HSE predicts that Hg1 Pb2 S3 (C2/m) has a smallest interatomic separation of 2.431 Å.